r2SCAN run on the 180° domain wall on (31-40) in wurtzite SiC, an IDB* with a kink every 3½ cells, whose step moves those kinks, at +4% biaxial strain across the polar axis (remark: not checked against measurements) finished: areal energy density of the domain wall = 415.5 mJ/m², Ea for one-step motion of the whole domain wall, per unit area = 240.9 mJ/m², polarization change from one side of the DW to the other = 353.0 μC cm⁻²